{"compound": "reduced-density amorphous InGaZnO₄ (ρ = 5.24 g cm⁻³)", "system": "In atom (neighbours O at 2.12, 2.12, 2.15, 2.16 and 2.23 Å; nearest metal Zn at 3.19 Å; 3.91 Å from the defect) at an O vacancy holding one H (charge 0; as H on metal; the missing O was bonded to 1 In and 2 Zn; nearest metals Zn at 1.8 Å, In at 1.9 Å, Zn at 2.1 Å, Zn at 2.5 Å and Zn at 3.2 Å)", "method": "r2SCAN", "remark": "not checked against measurements; a learned potential made the glass; this method's Ga and In couplings were 30 to 70% too small in two measured radicals; the isotropic part lacks core polarization; this form is never the stable one in HSE06", "isotropic ¹¹⁵In hyperfine coupling [MHz]": 74.3, "principal ¹¹⁵In hyperfine value (smallest in size) [MHz]": 72.3, "principal ¹¹⁵In hyperfine value (middle in size) [MHz]": 72.5, "principal ¹¹⁵In hyperfine value (largest in size) [MHz]": 77.9}